Ga$_4$In$_3$P$_7$ [No. 160] by DFT-PBEsol -> hole mass (harmonic mean over directions) 0.206 m_e
ordered Hf$_{0.5}$Ti$_{0.5}$V$_2$H$_4$ [No. 82], pressure: 16 GPa by DFT-r2SCAN -> density of states within about 0.4 eV of the Fermi level 0.434 states/eV per atom